Computed values

With PBEsol on HSE06 geometries, we obtain for the Ga–vacancy complex (Ga$_\text{Zn}$–V$_\text{In}$) in indium gallium zinc oxide (P2/m) (Ga and Zn ordered in rows, charge -1, spin 1/2, on the In site with 6 O at a mean 2.19 Å, about Cs symmetry, nucleus: In with 6 O at 2.15 to 2.21 Å, 3.83 Å from the atom with the most spin) (remark: the isotropic part lacks core polarization) an indium-115 isotropic HFC constant of -0.91 MHz and a b(¹¹⁵In) (A∥ = a + 2b) of 0.29 MHz. With HSE06, we obtain for a Co-on-In substitution in cubic indium sesquioxide (charge +1, spin 1/2, on the In site with 6 O at a mean 2.18 Å, about S6 symmetry, nucleus: In with 6 O at 2.11 to 2.22 Å, 3.82 Å from the atom with the most spin, mean of 6 alike) (remark: the isotropic part lacks core polarization) an indium-115 isotropic HFC constant of 34.4 MHz and a b(¹¹⁵In) (A∥ = a + 2b) of 0.68 MHz.